| crystal | space group | system | method | remark | result |
|---|---|---|---|---|---|
| beta-gallia | - | Ge–In defect pair (Ge_{Ga}–In_{Ga}), defect charge +1, Ga sites with CN = 4 (host Ga–O 1.84–1.87 Å) and CN = 6 (host Ga–O 1.94–2.07 Å) | DFT (r2SCAN) | such values missed their lab check | initial-state O 1s binding-energy shift from the perfect crystal (one atom 0.9 Å from the defect's centre) 1.01 eV; initial-state O 1s binding-energy shift from the perfect crystal (one atom 2.3 Å from the defect's centre, the lower in value of 2 sorts there) 0.27 eV; initial-state O 1s binding-energy shift from the perfect crystal (one atom 2.3 Å from the defect's centre, the higher in value of 2 sorts there) 1.07 eV; initial-state O 1s binding-energy shift from the perfect crystal (one atom 2.4 Å from the defect's centre) 0.33 eV; initial-state O 1s binding-energy shift from the perfect crystal (one atom 2.9 Å from the defect's centre) 1.06 eV; initial-state O 1s binding-energy shift from the perfect crystal (one atom 3.0 Å from the defect's centre, the lower in value of 2 sorts there) 0.48 eV |
| hexagonal Ti₃SiC₂ (titanium silicocarbide) | P6₃/mmc | Sc substitutional on Si (Sc_{Si}) | DFT (r2SCAN) | - | Bader charge of Sc 0.88 e; magnetic moment of Sc 0.31 μB; relaxation volume 7.8 Å³; shortest Sc-Ti distance 2.79 Å; shortest Sc-Si distance 2.96 Å |
| amorphous In-Ga-Zn oxide (In:Ga:Zn = 10:1:1) | - | O atom (bonded to 2 In and 2 Zn; 3.84 Å from the defect) at interstitial H (charge -1; as a hydroxyl; nearest metals In at 2.7 Å, In at 2.8 Å, Zn at 2.9 Å, In at 3.2 Å and In at 3.3 Å) | DFT (r2SCAN) | such values missed their lab check; a learned potential made the glass; it may ionize in a larger cell; metals trap two of the electrons, and in HSE06 such forms are almost never as stable as charge +1 | quadrupole coupling C_Q of ¹⁷O -2.32 MHz; field-gradient asymmetry η 0.71 |
| OH-terminated α-cristobalite SiO₂(101) with 4.9 single Si-OH groups per nm² | - | band of the O-H stretch of hydrogen-bonded OH bonded to Hf and Si (one mode per cell) at the reacting site before the step O-HfCl3* + HCOOH → O-HfCl2(O2CH)* + HCl (earlier: HfCl4 binds at O-H and loses Cl as HCl), in-plane cell area of 1.6 nm² | DFT-PBEsol | not checked against measurements | infrared intensity (per cell, field normal to the surface) 1.7 km/mol |